With HSE06 on r2SCAN geometries, we obtain for an O atom (bonded to 2 In, 1 Ga and 1 Zn; 3.91 Å from the defect) at an O vacancy (charge 0; the missing O was bonded to 1 In, 1 Ga and 2 Zn; nearest metals Zn at 1.4 Å, Zn at 1.7 Å, In at 2.3 Å, Ga at 2.7 Å and Ga at 3.1 Å) in amorphous InGaZnO₄ quenched at 3 K/ps (remark: such values missed their lab check; a learned potential made the glass; includes a lasting rearrangement of the glass) a ¹⁷O quadrupole coupling constant (C_Q) of -1.86 MHz.
Calculations on an O atom (bonded to 3 In and 1 Zn; 3.83 Å from the defect) at interstitial H (charge -1; as H on metal; nearest metals Ga at 1.7 Å, In at 1.9 Å, Zn at 2.2 Å, Ga at 3.0 Å and In at 3.4 Å) in amorphous In-Ga-Zn oxide (In:Ga:Zn = 3:1:2) with DFT (r2SCAN) (remark: such values missed their lab check; a learned potential made the glass; the structure isn't a minimum in HSE06; usually not the lowest form at this charge) yield a ¹⁷O quadrupole coupling constant (C_Q) of 2.01 MHz and a η (EFG) of 0.86.
Calculations on an O atom (bonded to 3 In and 1 Zn; 3.33 Å from the defect) at an O vacancy holding one H (charge +1; as H on metal; the missing O was bonded to 2 In and 2 Zn; nearest metals Zn at 1.7 Å, In at 2.5 Å, In at 2.7 Å, Zn at 2.8 Å and Ga at 3.1 Å) in amorphous oxide with a metal composition of In:Ga:Zn = 5:1:3 with HSE06 on r2SCAN geometries (remark: such values missed their lab check; a learned potential made the glass; includes a lasting rearrangement of the glass) yield a ¹⁷O quadrupole coupling constant (C_Q) of 1.85 MHz.
With DFT (r2SCAN), we obtain for an O atom (bonded to 2 In, 1 Ga and 1 Zn; 3.38 Å from the defect) at an O vacancy holding one H (charge +1; as H on metal; the missing O was bonded to 3 In; nearest metals In at 2.1 Å, In at 2.2 Å, In at 2.4 Å, In at 3.1 Å and In at 3.2 Å) in amorphous oxide with a metal composition of In:Ga:Zn = 4:2:3 (remark: such values missed their lab check; a learned potential made the glass; the sign means little, as η is near 1) a ¹⁷O quadrupole coupling constant (C_Q) of -2.16 MHz and a η (EFG) of 0.99.
Calculations on an O atom (bonded to 2 In and 1 Ga; 2.61 Å from the defect) at interstitial H (charge -1; as H on metal; nearest metals In at 1.8 Å, In at 1.9 Å, Ga at 2.8 Å, In at 3.4 Å and Ga at 3.5 Å) in amorphous In-Ga-Zn oxide (In:Ga:Zn = 2:1:1) with LAK on r2SCAN geometries (remark: such values missed their lab check; a learned potential made the glass; usually not the lowest form at this charge; the sign means little, as η is near 1) yield a ¹⁷O quadrupole coupling constant (C_Q) of 4.43 MHz.